1. rutile CrO₂, neutral Cr vacancy, 24-atom cell: DFT-PBE mean outward displacement of first-shell atoms from the defect site 0.177 Å, maximum change in position of a host atom 0.231 Å
2. LaYNb₂O₈ (C2), neutral O vacancy (site 1 of 4), 24-atom cell: DFT-r2SCAN mean outward displacement of first-shell atoms from the defect site 0.014 Å, maximum change in position of a host atom 0.175 Å
3. YbSi (Cmcm), neutral Yb vacancy, 32-atom cell: DFT-r2SCAN mean outward displacement of first-shell atoms from the defect site -0.018 Å, maximum change in position of a host atom 0.102 Å
4. Mg₄ZnO₅ (I4/m), neutral O vacancy (next to 4 Mg and 2 Zn), 40-atom cell: DFT-PBEsol mean outward displacement of first-shell atoms from the defect site -0.029 Å, maximum change in position of a host atom 0.216 Å
5. GaAl₃P₃As (Cm), neutral P vacancy (next to 2 Al and 2 Ga), under -1% of biaxial strain in the (001) plane (on the ordered crystal's own axes), 32-atom cell: DFT-PBEsol mean outward displacement of first-shell atoms from the defect site -0.238 Å, maximum change in position of a host atom 0.574 Å
6. Sn₂S₂SeTe (P3m1), neutral Sn vacancy (next to 3 Se and 3 Te), under -0.75% of biaxial strain in the (0001) plane (on the ordered crystal's own axes), 24-atom cell: PBE+D3(BJ) mean outward displacement of first-shell atoms from the defect site -0.254 Å, maximum change in position of a host atom 0.658 Å
7. LaLuRh6B4 (P6/mmm), neutral B vacancy (site 2 of 2), 36-atom cell: DFT-r2SCAN mean outward displacement of first-shell atoms from the defect site 0.114 Å, maximum change in position of a host atom 0.135 Å
8. TlGaGe₂Te₂ (R3m), neutral Te vacancy (next to 3 Tl), 24-atom cell: PBE+D3(BJ) mean outward displacement of first-shell atoms from the defect site -0.201 Å, maximum change in position of a host atom 1.191 Å
9. Be₄Se₃S (P4̄3m), neutral Be vacancy, 64-atom cell: DFT-r2SCAN mean outward displacement of first-shell atoms from the defect site 0.041 Å, maximum change in position of a host atom 0.110 Å
10. Ag₂Ta₈O₂₁ (C2/m), neutral O vacancy (site 1 of 8), 31-atom cell: DFT-r2SCAN mean outward displacement of first-shell atoms from the defect site -0.263 Å, maximum change in position of a host atom 0.652 Å
11. In₃Al₂GaN₆ (Cm), neutral Al vacancy, 36-atom cell: DFT-PBEsol mean outward displacement of first-shell atoms from the defect site 0.361 Å, maximum change in position of a host atom 0.406 Å
12. HgBa₂CuO₄ (P4/mmm), neutral O vacancy (5-fold site), 32-atom cell: DFT-r2SCAN mean outward displacement of first-shell atoms from the defect site -0.106 Å, maximum change in position of a host atom 0.163 Å
13. GaAlO₃ (Cm), neutral Ga vacancy (6-fold site), 30-atom cell: DFT-PBE mean outward displacement of first-shell atoms from the defect site 0.164 Å, maximum change in position of a host atom 0.319 Å
14. In3GaSe2S2 (P3m1), neutral S-on-Se antisite (site 2 of 2), 32-atom cell: PBE+D3(BJ) mean outward displacement of first-shell atoms from the defect site -0.024 Å, maximum change in position of a host atom 0.025 Å
15. TiRu2NbO8 (Cmm2), neutral Ru vacancy (site 2 of 2), 24-atom cell: DFT-PBEsol mean outward displacement of first-shell atoms from the defect site 0.114 Å, maximum change in position of a host atom 0.310 Å
16. Ag₃In (P3̄m1), neutral Ag vacancy (next to 12 Ag), 36-atom cell: DFT-r2SCAN mean outward displacement of first-shell atoms from the defect site -0.035 Å, maximum change in position of a host atom 0.066 Å
17. Sc₂AlN₃ (P3̄m1), neutral Sc vacancy (site 3 of 3), 48-atom cell: DFT-PBE mean outward displacement of first-shell atoms from the defect site 0.112 Å, maximum change in position of a host atom 0.113 Å
18. alpha-SnSe (Pnma), neutral Se vacancy, 32-atom cell: rVV10 mean outward displacement of first-shell atoms from the defect site -0.373 Å, maximum change in position of a host atom 0.452 Å
19. WMoS4 (Pmma), neutral W vacancy, 24-atom cell: r2SCAN+D3(BJ) mean outward displacement of first-shell atoms from the defect site 0.004 Å, maximum change in position of a host atom 0.065 Å
20. HfZr2SiO8 (I-4), neutral Si-on-Zr antisite (4-fold site), 24-atom cell: DFT-PBEsol mean outward displacement of first-shell atoms from the defect site -0.328 Å, maximum change in position of a host atom 0.340 Å
21. CdHgTe₂ (P4̄m2), neutral Hg vacancy, 32-atom cell: DFT-PBE mean outward displacement of first-shell atoms from the defect site -0.246 Å, maximum change in position of a host atom 0.247 Å
22. WMoSSe₃ (P3m1), neutral Se-on-S antisite, 24-atom cell: PBE+D3(BJ) mean outward displacement of first-shell atoms from the defect site 0.027 Å, maximum change in position of a host atom 0.028 Å
23. Al₃V₃N₈ (P6̄), neutral N vacancy (next to 3 Al), 28-atom cell: DFT-PBEsol mean outward displacement of first-shell atoms from the defect site -0.062 Å, maximum change in position of a host atom 0.088 Å
24. Ba₂CaWO₆ (I4/m), neutral Ba vacancy, 30-atom cell: DFT (LDA) mean outward displacement of first-shell atoms from the defect site 0.087 Å, maximum change in position of a host atom 0.294 Å